First-principles data

We ran r2SCAN ΔSCF on r2SCAN+rVV10 geometries on a surface Pt atom (bonded to 9 Pt, and to Br of the adsorbate; level with the adsorbate-free surface's top heavy atom; one of 3 alike) beside reacted HBr (split into Br (on Pt) and H (on Pt)) on clean Pt(111) (adsorbed at an areal density of 0.94/nm²) (remark: other products may be lower) and found that its Pt 4f7/2 binding energy (referenced to the Fermi level, calibrated to one measured line) is 70.98 eV, its Pt 4f7/2 CLS relative to the substrate component is -0.08 eV, its initial-state contribution to the Pt 4f7/2 core-level shift relative to the substrate peak is -0.22 eV and its final-state contribution to the Pt 4f7/2 core-level shift relative to the substrate peak is 0.14 eV.